r2SCAN+SOC predicts that molybdenum substituting for vanadium in Hf2Nb2VC5 in R3m (1 in 4) (remark: doubtful: it includes the strain energy of another functional's geometry) has a substitution energy of 0.74 eV.